Calculated properties

r2SCAN run on Y2CoNi (Amm2) finished: mean Bader basin volume (Y) = 17.5 Å³, mean Bader basin volume (Co) = 24.2 Å³, mean Bader basin volume (Ni) = 23.7 Å³
r2SCAN run on MgInRhO4 (P4122) finished: mean Bader basin volume (Mg) = 4.5 Å³, mean Bader basin volume (In) = 14.6 Å³, mean Bader basin volume (Rh) = 11.9 Å³, mean Bader basin volume (O) = 12.6 Å³
r2SCAN+rVV10 run on C20H32Cl2CuN4O12 (P-1) finished: mean Bader basin volume (N) = 9.4 Å³, mean Bader basin volume (H) = 3.7 Å³, mean Bader basin volume (Cu) = 9.3 Å³, mean Bader basin volume (C) = 9.9 Å³, mean Bader basin volume (O) = 17.5 Å³, mean Bader basin volume (Cl) = 32.3 Å³
r2SCAN run on aluminum phosphate (I-4) finished: mean Bader basin volume (Al) = 3.5 Å³, mean Bader basin volume (P) = 2.7 Å³, mean Bader basin volume (O) = 19.0 Å³
r2SCAN run on Ca5Al2 (R-3m) finished: mean Bader basin volume (Ca) = 18.6 Å³, mean Bader basin volume (Al) = 66.0 Å³
r2SCAN run on ScTi2Rh3 (P4/mmm) finished: mean Bader basin volume (Sc) = 10.6 Å³, mean Bader basin volume (Ti) = 9.4 Å³, mean Bader basin volume (Rh) = 21.1 Å³
r2SCAN run on MnRh4Ir (Cmmm) finished: mean Bader basin volume (Mn) = 9.5 Å³, mean Bader basin volume (Rh) = 14.1 Å³, mean Bader basin volume (Ir) = 16.5 Å³
r2SCAN run on cubic Laves phase LaPt2 finished: mean Bader basin volume (La) = 19.6 Å³, mean Bader basin volume (Pt) = 20.1 Å³
r2SCAN run on NbVAu (P-1) finished: mean Bader basin volume (Nb) = 16.4 Å³, mean Bader basin volume (V) = 12.9 Å³, mean Bader basin volume (Au) = 19.9 Å³
r2SCAN run on ZrCuGa5 (P4/mmm) finished: mean Bader basin volume (Zr) = 14.9 Å³, mean Bader basin volume (Cu) = 13.3 Å³, mean Bader basin volume (Ga) = 17.7 Å³
r2SCAN run on CsRb2PdF5 (P4/mbm) finished: mean Bader basin volume (Cs) = 35.4 Å³, mean Bader basin volume (Rb) = 24.1 Å³, mean Bader basin volume (Pd) = 20.1 Å³, mean Bader basin volume (F) = 15.8 Å³
r2SCAN run on Ta3Nb2Ru (Imma) finished: mean Bader basin volume (Ta) = 16.7 Å³, mean Bader basin volume (Nb) = 16.4 Å³, mean Bader basin volume (Ru) = 19.8 Å³
r2SCAN+U run on Cs2AgCeI6 (Fm-3m) finished: mean Bader basin volume (Cs) = 45.7 Å³, mean Bader basin volume (Ag) = 20.6 Å³, mean Bader basin volume (Ce) = 22.1 Å³, mean Bader basin volume (I) = 54.1 Å³
r2SCAN run on K3LiSiO4 (P21/c) finished: mean Bader basin volume (K) = 19.0 Å³, mean Bader basin volume (Li) = 3.0 Å³, mean Bader basin volume (Si) = 2.9 Å³, mean Bader basin volume (O) = 18.5 Å³
r2SCAN run on Ca4Au3Bi (I4/mmm) finished: mean Bader basin volume (Ca) = 14.2 Å³, mean Bader basin volume (Au) = 34.6 Å³, mean Bader basin volume (Bi) = 41.3 Å³
r2SCAN run on Pd5P (C2/m) finished: mean Bader basin volume (Pd) = 15.6 Å³, mean Bader basin volume (P) = 11.5 Å³